First-principles data

Formula & Space group & System & Method & Result \\
\hline
rhombohedral MgPd4Sc2Sn & R-3m & - & r2SCAN+SOC & DOS near E_F (about ±0.4 eV) 0.430 states/eV per atom \\
orthorhombic Al12Nb2TiW & Cmm2 & Va_Nb^{0} defect (site 2 of 2), 48-atom cell & DFT-PBEsol & DOS near E_F (about ±0.4 eV) 0.250 states/eV per atom \\
monoclinic BiTe2Y3 & C2/m & Gd_Y defect (site 2 of 2), 1 in 15 & DFT-HSE06 & DOS near E_F (about ±0.4 eV) 0.385 states/eV per atom; spin polarisation near the Fermi level 1.38 %; net spin magnetic moment per cell 7.146 μ_B; highest spin magnetic moment among all atomic sites 7.195 μ_B \\
monoclinic AlAs2Ga3N2 & Pm & Al_As^{0} defect (next to 1 Al and 3 Ga), 32-atom cell & rMS-RPBEl & DOS near E_F (about ±0.4 eV) 0.125 states/eV per atom \\